Calculated properties

| compound | symmetry | case | functional | result | measured |
|---|---|---|---|---|---|
| Ge7Si3 | R3m | +2.4% biaxial strain in the (11-20) plane | DFT-r2SCAN | lattice constant c 49.60 Å; density 4.321 g/cm³; mean distance to the nearest neighbour 2.432 Å; shortest distance from Ge to its first shell of neighbours 2.432 Å; longest distance from Ge to its first shell of neighbours 2.508 Å; strain normal to the (11-20) plane -0.866 % | - |
| scheelite-type VLuO<sub>4</sub> | I4<sub>1</sub>/a | biaxial ε<sub>∥</sub> = -2.4%, (110) plane | DFT-r2SCAN | lattice constant c 10.73 Å; density 7.272 g/cm³; mean distance to the nearest neighbour 1.812 Å; shortest distance from V to its first shell of neighbours 1.708 Å; longest distance from V to its first shell of neighbours 1.737 Å; strain normal to the (110) plane 2.420 % | VLuO4 (zircon-type, I41/amd): density = 6.266 g/cm³ (single crystal, 296 K, X-ray density, single-crystal X-ray diffraction) |